DFT results

AlBN2 (space group R3m), +2% biaxial strain in the (0001) plane by DFT-LDA -> hole effective mass (harmonic mean over directions) 0.688 m0, E_strained − E_unstrained 11.63 meV per atom, average in-plane normal stress (+ tensile, − compressive) 11.22 GPa
hexagonal ordered W0.5Mo0.5SSe (space group No. 187) by GFN1-xTB (tight binding) -> hole effective mass (harmonic mean over directions) 1.048 m0, G_VRH 29.95 GPa, Young's modulus (Voigt–Reuss–Hill average) 75.82 GPa, elastic constant C11 166.7 GPa, elastic constant C12 31.82 GPa
orthorhombic ordered GaP0.5As0.5 (space group No. 31), (001) in-plane biaxial strain of +1% by PBEsol+D3 -> hole effective mass (harmonic mean over directions) 0.150 m0
rhombohedral ordered ZnIn0.5Ga1.5O4 (space group No. 166) by DFT (PBEsol) (remark: doubtful) -> hole effective mass (harmonic mean over directions) 1.806 m0
monoclinic Cd6S3Se2Te (space group No. 8), -1.5% [001] uniaxial strain, lateral dimensions fixed by PBE+D4 -> hole effective mass (harmonic mean over directions) 0.261 m0
cubic trilithium antimonide, (111) in-plane biaxial strain of +1.2% by GLLB-SC -> hole effective mass (harmonic mean over directions) 0.319 m0
SnSSe, sheet, +2.4% uniaxial strain along a shortest lattice vector, other dimensions held by optB88-vdW -> hole effective mass (harmonic mean over directions) 0.403 m0, E_strained − E_unstrained 4.486 meV per atom, uniaxial stress (tension positive) 1.372 N/m
YScAlN3 (space group Imm2), at 12 GPa by DFT (PBEsol) -> hole effective mass (harmonic mean over directions) 0.423 m0
monoclinic ordered Ta0.5Nb0.5VO5 (space group No. 6) by r2SCAN meta-GGA -> hole effective mass (harmonic mean over directions) 2.392 m0
trigonal Hf2ZrS6 (space group No. 164) by DFT-LDA -> hole effective mass (harmonic mean over directions) 0.614 m0
PdP2 (space group C2/c) by DFT (PBEsol) (remark: doubtful: the gap is so narrow that the bands may be inverted) -> hole effective mass (harmonic mean over directions) 0.887 m0
WCrO6 (space group Cmm2) by DFT (PBE) (remark: doubtful) -> hole effective mass (harmonic mean over directions) 1.862 m0
monoclinic HfSi5N8 (space group No. 6) by GFN1-xTB (tight binding) -> hole effective mass (harmonic mean over directions) 2.495 m0
Mn2ZrTiO6 (space group R3) by DFT-LDA -> hole effective mass (harmonic mean over directions) 2.502 m0, highest spin moment of any atom 4.193 μ_B
orthorhombic GaAl2Sb3 (space group No. 44), [010] axis strained uniaxially by -1% by DFT (PBE) -> hole effective mass (harmonic mean over directions) 0.109 m0, E_strained − E_unstrained 0.726 meV per atom, uniaxial stress (tension positive) -0.765 GPa
rhombohedral Cs2O (dicesium oxide) (space group No. 166) by vdW-DF2 (remark: doubtful: it relaxed to a cell whose proportions differ from the given one's by over 8%) -> hole effective mass (harmonic mean over directions) 2.874 m0
CuBr (copper monobromide), atomically thin sheet by DFT (PBEsol) (remark: doubtful) -> hole effective mass (harmonic mean over directions) 1.525 m0
α-trisilicon tetranitride (space group No. 159), (11-20) in-plane biaxial strain of +1%, no out-of-plane cell relaxation by DFT (PBEsol) -> hole effective mass (harmonic mean over directions) 1.411 m0, E_strained − E_unstrained 3.544 meV per atom, average in-plane normal stress (+ tensile, − compressive) 5.305 GPa
rhombohedral ZnIn2SiO6 (space group No. 148), (0001) in-plane biaxial strain of +3%, no out-of-plane cell relaxation by DFT (PBE) (remark: doubtful) -> hole effective mass (harmonic mean over directions) 2.148 m0
In3GaTeSe3 (space group Pm), -2.25% biaxial strain in the (001) plane, other dimensions held by PBE+D3(BJ) -> hole effective mass (harmonic mean over directions) 0.152 m0, E_strained − E_unstrained 8.449 meV per atom, average in-plane normal stress (+ tensile, − compressive) -2.101 GPa
Pb2ZrSnO6 (space group I4mm), on the lattice of Pb2ZrTiO6 by LAK -> hole effective mass (harmonic mean over directions) 0.685 m0
Al3AsSb2 (space group P3m1) by DFT (PBE) -> hole effective mass (harmonic mean over directions) 0.188 m0
trigonal ordered In0.375Sc0.625N (space group No. 156) by DFT (PBEsol) -> hole effective mass (harmonic mean over directions) 0.251 m0
Ge2SSe (space group Pmn21) by r2SCAN meta-GGA -> hole effective mass (harmonic mean over directions) 0.300 m0
monoclinic Ba2LaNbO6 (space group No. 12), (010) in-plane biaxial strain of +1.5%, no out-of-plane cell relaxation by AM05 (remark: doubtful) -> hole effective mass (harmonic mean over directions) 2.045 m0
monoclinic silver antimony disulfide (space group No. 15) by DFT (PBE) (remark: doubtful) -> hole effective mass (harmonic mean over directions) 1.151 m0
tetragonal ordered Ba0.5Sr0.5TiO3 (space group No. 123), (110) in-plane biaxial strain of -1% by DFT (PBE) -> hole effective mass (harmonic mean over directions) 1.151 m0, E_strained − E_unstrained 3.067 meV per atom, average in-plane normal stress (+ tensile, − compressive) -3.663 GPa
hexagonal Lu2GaScS6 (space group No. 187) by DFT (PBEsol) -> hole effective mass (harmonic mean over directions) 0.287 m0
HfZrTi2O8 (space group Cm), +3.38% shear strain between [010] and [100] by DFT (PBE) (remark: doubtful) -> hole effective mass (harmonic mean over directions) 4.956 m0
rhombohedral ordered LiTa0.5Nb0.5O3 (space group No. 148), [0001] axis strained uniaxially by -1.2% by rSCAN (remark: doubtful) -> hole effective mass (harmonic mean over directions) 1.695 m0
AuSe2NbO7 (space group Cmcm) by LDA+U -> hole effective mass (harmonic mean over directions) 1.181 m0
tetragonal CaO2 (calcium dioxide) (space group No. 139), in the unit cell of SrO2 by r2SCAN meta-GGA (remark: doubtful) -> hole effective mass (harmonic mean over directions) 2.042 m0